Computed values

| crystal | system | theory | remark | result |
|---|---|---|---|---|
| amorphous 2:2:1 indium-gallium-zinc oxide | Ga atom (bonded to 5 O at 1.87 to 1.98 Å), defect-free quenched configuration #2 | LAK on r²SCAN geometries | such values missed their lab check; a learned potential made the glass | ⁷¹Ga quadrupolar coupling constant C_Q -5.7 MHz |
| amorphous 10:1:1 indium-gallium-zinc oxide | O atom (bonded to 4 In; 3.56 Å from the defect) at an O vacancy (charge 0; the missing O was bonded to 3 In; nearest metals In at 2.0 Å, In at 2.1 Å, In at 2.3 Å, In at 2.9 Å and Zn at 3.2 Å) | DFT (r2SCAN) | such values missed their lab check; a learned potential made the glass; it may ionize in a larger cell | nuclear quadrupole coupling constant C_Q of ¹⁷O 1.36 MHz; quadrupole asymmetry parameter η 0.12 |
| gaseous MoCp2(OMe)2 | name: bis(cyclopentadienyl)dimethoxomolybdenum | B2GP-PLYP-D3(BJ)//ωB97X-D3(BJ) | not checked against measurements | vertical ionisation energy (VIE) 6.17 eV; adiabatic ionization energy 5.82 eV |
| an O vacancy near the interface of amorphous Al2O3 on amorphous InGa3Zn2O8 | 3.9 Å into the amorphous InGa3Zn2O8 from interface 2, at a site bonded to 2 Ga + 1 Zn, Fermi level at the VBM of amorphous InGa3Zn2O8, against O2 molecules | HISS | one site in one model; not checked against measurements | ΔEf, charge state +1 1.47 eV; ΔEf, charge state 0 4.06 eV |